compound & case & method & remark & principal ⁷³Ge hyperfine value (smallest in size) [MHz] & principal ⁷³Ge hyperfine value (middle in size) [MHz] & principal ⁷³Ge hyperfine value (largest in size) [MHz] \\
\hline
diamond-cubic Ge & V$_{\mathrm{Ge}}$-In$_{\mathrm{Ge}}$ associate, at the measured lattice, charge 0, spin 1/2, about C2h symmetry, nucleus: Ge with 4 Ge at 2.45 to 2.48 Å, 4.16 Å from the atom with the most spin, mean of 2 alike & HSE & probably depends on the cell's size; sensitive to the k-mesh; rough, as it's sensitive to the k-mesh; the isotropic part lacks core polarization & -11.2 & -11.3 & -13.7 \\